DFT results

Crystal; Space group; Case; Method; Remark; Result
monoclinic HfO2; P21/c; Lu on Hf's site next to a vacancy of O, charge 0, spin 1/2, on the O site with 3 Hf at a mean 2.08 Å, about C1 symmetry; r2SCAN on HSE06 geometries; -; "total spin-up minus spin-down population of the Hf atoms 0.52 electrons; total spin-up minus spin-down population of the Lu atoms 0.15 electrons; total spin-up minus spin-down population of the O atoms 0.33 electrons"
ordered Hf0.5Zr0.5O2; Pc, No. 7; lanthanum–yttrium complex (LaHf–YHf), polar o-phase, (001) planes stacked Hf/Zr/Hf/Zr, q = -1, spin state S = 1/2, local symmetry ~C1; DD-PBE0 on HSE06 geometries; this charge is never the stable one; "total spin-up minus spin-down population of the Hf atoms -0.01 electrons; total spin-up minus spin-down population of the La atoms 0.03 electrons; total spin-up minus spin-down population of the O atoms 0.98 electrons; total spin-up minus spin-down population of the Y atoms -0.01 electrons; total spin-up minus spin-down population of the Zr atoms -0.01 electrons"